Compound, Case, Theory, on-site IFC of Ta (isotropic) [eV/Å²]
aluminum antimonide (AlSb), "substitutional Ta on the Al site, neutral, 2 unpaired electrons", DFT (PBEsol), 12.5